First-principles data

Compound; System; Functional; Remark; E_seg,min (from a substitutional site in bulk RuAl, negative if bound) [eV]
W-for-Ru substitution at the Σ5 (310)[001] symmetric tilt grain boundary in RuAl of CsCl type; one solute atom per 0.84 nm²; r2SCAN; not checked against measurements; -1.18